the CuSn4(100) surface (P4/nbm) (6.3 Å thick) was studied in DFT-LDA, where its surface energy equals 0.5 J/m2.
Within r2SCAN meta-GGA, a (010) film of Au3In2Sn (about 8 Å thick (on the ordered crystal's own axes), with Ag for the outermost In) (remark: doubtful) is found to have a density of states within about 0.2 eV of the Fermi level of 0.322 states/eV per atom.
Within HISS, Cr substituting for Cu in chalcopyrite CuGaSe2 (I-42d) (1 in 8) is found to have a calculated gap between filled and empty levels of 1.265 eV, a net spin moment of the cell of 5 μB and a largest spin moment on one atom of 4.181 μB.
A P_Se center (site 4 of 4) in PbSnSe2 (P2/m) (substituted fraction x = 1/16) was studied in DFT-LDA (remark: doubtful), where its substitution energy equals 1.1 eV.
Within r2SCAN+D3(BJ)-ATM, TiSiSb (P4/nmm) is found to have a volume of 18 Å³/atom.
Within HSE06 hybrid DFT, BaAg2SiSe4 (I-42m) is found to have a formation energy of -0.9 eV/atom.
Within HSE06 hybrid DFT, the Au2Cu3In(10-10) surface (P-62m) (8.5 Å thick) (remark: doubtful: it includes the strain energy of another functional's geometry) is found to have a surface energy of 1.1 J/m2.
the CrCu8(001) surface (I4/mmm) (7.3 Å thick) was studied in r2SCAN meta-GGA, where its density of states within about 0.2 eV of the Fermi level equals 0.379 states/eV per atom, its spin polarisation near the Fermi level equals -3.68 % and its largest spin moment on one atom equals 3.950 μB.
Within r2SCAN+D3(BJ), a Zr_Ti^{0} center (site 2 of 2) in Ti2Zr2MoC5 (R3m) (40-atom cell, chemical potentials of the pure elements) is found to have a formation energy of 0.1 eV.
Within r2SCAN+SOC, a neutral Cu vacancy in Ag2CuVTe4 (P-42m) (32-atom cell, from the pure elements) (remark: doubtful: it includes the strain energy of another functional's geometry) is found to have a formation energy of 0.7 eV.
A Co_Cu center in SrCu2O3 (Cmmm) (12.5% Co-doped) was studied in r2SCAN meta-GGA (remark: doubtful: the cells may be in different spin or electronic states, so their differences needn't come from the stated change), where its mean distance from the doped site to its 4 nearest neighbours equals 1.861 Å.
A Si_Tc^{0} center in TcSi (P213) (32-atom simulation cell) was studied in r2SCAN meta-GGA, where its mean outward shift of the defect site's first shell of neighbours equals 0.004 Å and its largest shift of a host atom equals 0.181 Å.
A neutral Ni vacancy in Co3NiAl4 (P4/mmm) (32-atom cell) was studied in PBEsol+DMFT, where its largest lasting moment of a d shell in the paramagnet equals 0.213 μB and its largest instantaneous moment of a d shell equals 1.343 μB.
the Cd4SnS5(001) surface (I4/mmm) (13.6 Å thick) was studied in DFT (PBEsol), where its density of states within about 0.2 eV of the Fermi level equals 0.167 states/eV per atom.
A Mg_Y^{0} center in Mg3Y3AgCuZn (P-6) (27-atom cell, chemical potentials of the pure elements) was studied in DFT (PBEsol), where its formation energy equals 0.6 eV.
A nanosheet of HfTiS2Se2 (Pm) (1L) was studied in rMS-RPBEl, where its ionization energy equals 5.5 eV.
Within HSE06 hybrid DFT, the PtBiS(001) surface (P213) (6.3 Å thick) is found to have an electron affinity of 4.2 eV.
Within r2SCAN meta-GGA, a Hf_Zr center (18-fold site) in Zr2Ru12Si7 (P-6) (substituted fraction x = 1/4) is found to have a substitution energy of 0.3 eV.
Within mBEEF, In2Al3As5 (Cm) is found to have a calculated band gap of 1.4 eV.
Within PET-OMat-S (machine-learned potential), RuCuAl3 (I4mm) is found to have a volume of 14 Å³/atom.
Within SevenNet-l3i5 (machine-learned potential), a neutral Nb-on-Ta antisite in TaNbSn (I4mm) (27-atom cell, from the pure elements) is found to have a formation energy of -0.2 eV.
A Sn_Ti^{0} center (8-fold site) in Ti5Sn3O (P63/mcm) (36-atom cell, chemical potentials of the pure elements) was studied in r2SCAN meta-GGA, where its formation energy equals 2.8 eV.
Within DFT-LDA, a (10-10) film of Sr2CaAg6 (about 7 Å thick ({11-20} on the underlying hexagonal axes), with Cu for the outermost Ag) (remark: doubtful: the k-mesh, or the interpolation on it, may be too coarse) is found to have a work function of 3.4 eV.
A neutral Cu interstitial in MnSn4Te5 (I4) (30-atom cell) was studied in DFT-LDA (remark: not the ground state; doubtful: the moment doesn't fit the electron count, so bands are partly filled on this k-mesh), where its calculated gap between filled and empty levels equals 0.000 eV.
Within OFR2, B2 CoGa is found to have a density of states within about 0.4 eV of the Fermi level of 0.618 states/eV per atom.
Within SCAN+rVV10, La6In2CO (Fm-3m) is found to have a density of states within about 0.4 eV of the Fermi level of 0.512 states/eV per atom.
Within r2SCAN+SOC, the (010) surface of RbNa2AuO2 (Pnnm) (10.1 Å film) (remark: doubtful: it includes the strain energy of another functional's geometry) is found to have a surface energy of 0.5 J/m2.
CoSi31 (P1) (dopants far apart) was studied in r2SCAN meta-GGA, where its calculated gap between filled and empty levels equals 0.047 eV.
The (11-20) surface of Co2PtNiCu4 (P3m1) (5.1 Å film) was studied in HISS, where its net magnetic moment equals 0.6 μB/atom.
Within DFT-LDA, TaCrN (P31m) is found to have a calculated band gap of 0.0 eV.
Within PET-MAD-S 1.6 (machine-learned potential), the (100) surface of HfPt8 (I4/mmm) (16.8 Å film) is found to have a surface energy of 2.2 J/m2.
Within r2SCAN meta-GGA, MgNb2S4 (Pnnm) is found to have a hole mass (harmonic mean over directions) of 0.527 m_e.